| Crystal | Symmetry | System | Theory | Remark | Result |
|---|---|---|---|---|---|
| Cd2Be4SOTe4 | C2 | - | mBJ | doubtful | direction-averaged hole mass mh (harmonic mean) 0.442 m_e |
| yttrium indium sulfide YInS3 | Pnma | - | DFT-r2SCAN | doubtful | direction-averaged hole mass mh (harmonic mean) 0.656 m_e |
| Ag2Cs2HfS3Se | P1 | - | DFT-PBEsol | doubtful | direction-averaged hole mass mh (harmonic mean) 0.859 m_e |
| Fr2Rb6Te3Se | Fmm2 | - | MS0 | - | direction-averaged hole mass mh (harmonic mean) 1.992 m_e; ΔE_mix vs. P-4m2 FrRb3Te2 and P-4m2 FrRb3Se2 4.484 meV atom⁻¹ |
| InPSSe3 | P1 | - | DFT-r2SCAN | - | direction-averaged hole mass mh (harmonic mean) 0.727 m_e; shear modulus (VRH average) 11.98 GPa; Young's modulus (Voigt–Reuss–Hill average) 29.97 GPa; Poisson's ratio (Hill) 0.251; speed of sound (longitudinal, polycrystalline) 2.958 km s⁻¹ |
| cadmium strontium oxide Cd4SrO5 | I4/m | - | SOGGA | doubtful: the gap is so narrow that the bands may be inverted | direction-averaged hole mass mh (harmonic mean) 1.222 m_e |
| BiTeF | P3m1 | - | r²SCAN+D3(BJ) | - | direction-averaged hole mass mh (harmonic mean) 0.475 m_e |
| CsCaAs | P4/nmm | - | DFT-PBEsol | doubtful | direction-averaged hole mass mh (harmonic mean) 1.022 m_e |
| Sr2HgMoO6 | I4/m | - | r²SCAN+D3(BJ) | doubtful | direction-averaged hole mass mh (harmonic mean) 2.449 m_e |
| copper gold aluminum oxide CuAuAl2O4 | P-6m2 | periodic 1/1 multilayer | mBJ | doubtful | direction-averaged hole mass mh (harmonic mean) 6.022 m_e |
| CGaNZr | R3m | - | r²SCAN+rVV10 | doubtful | direction-averaged hole mass mh (harmonic mean) 0.304 m_e |
| CdZn3O4 | R-3m | - | mBJ | doubtful | direction-averaged hole mass mh (harmonic mean) 1.022 m_e |